Computed values

SCAN gives rhombohedral SnSb<sub>2</sub>Se<sub>2</sub>Te<sub>2</sub> (space group R-3m) ((0001) in-plane biaxial strain of -0.8%) a density of states within about 0.2 eV of the Fermi level of 0.237 states/eV per atom.
DFT-r2SCAN predicts that MnNbSn2 (space group P21) has a density of states within about 0.2 eV of the Fermi level of 0.589 states/eV per atom, a spin polarisation near the Fermi level of -15.84 % and a largest spin moment on one atom of 3.615 μB.
DFT-PBE predicts that L10 TiGa (space group P4/mmm) has a density of states within about 0.2 eV of the Fermi level of 0.712 states/eV per atom and a mean Fermi velocity of 4.182 10⁵ m/s.
DFT-PBE gives η-Sn<sub>4</sub>Au (space group Ccce) (remark: doubtful) a density of states within about 0.2 eV of the Fermi level of 0.414 states/eV per atom.
PBE+D3(BJ) predicts that tetragonal SnCuO<sub>2</sub> (space group P4mm) has a density of states within about 0.2 eV of the Fermi level of 0.456 states/eV per atom and a mean Fermi velocity of 3.254 10⁵ m/s.
DFT-PBEsol predicts that monoclinic MoTi<sub>3</sub>Si<sub>4</sub> (space group Pm) has a density of states within about 0.2 eV of the Fermi level of 0.608 states/eV per atom.
DFT-r2SCAN gives hexagonal PtSrAs (space group P6<sub>3</sub>/mmc) (-2.4% axial strain in the [1-100] direction) a density of states within about 0.2 eV of the Fermi level of 0.549 states/eV per atom, an energy relative to the unstrained cell of 4.400 meV/atom and a uniaxial stress, positive in tension of -2.614 GPa.
DFT (LDA) gives Sr2TiNbO6 (space group P4/mmm) a density of states within about 0.2 eV of the Fermi level of 0.210 states/eV per atom.